Simulation summary

glassy iron-cobalt-tantalum-chromium (57 at.% Fe, 21 at.% Co, 12 at.% Ta and 10 at.% Cr) by r2SCAN (remark: a learned potential made the glass) → density ρ 9.370 g/cm^3, average coordination number 12.8, mean nearest-neighbour bond distance 2.635 Å, formation energy per atom (E_form) 0.148 eV/atom